Simulation summary

Crystal & Symmetry & Functional & Result \\
\hline
ZrS2I2 & P-1 & r2SCAN+rVV10 & C24 -0.4 GPa; C25 1.2 GPa; C26 5.4 GPa; C34 -1.0 GPa; C35 1.2 GPa; C36 0.9 GPa \\
La3Ge2Si2 & C2/m & r2SCAN & free-carrier plasma frequency 2.99 eV; root mean square (RMS) electron velocity on the Fermi surface 5.06 ×10⁵ m/s; product of resistivity and mean free path 30.2 ×10⁻¹⁶ Ω m²; ħω_p,min 2.38 eV; largest principal value of ω$_{p}$ 3.49 eV; product of resistivity and electron mean free path along the most favourable axis 26.8 ×10⁻¹⁶ Ω m² \\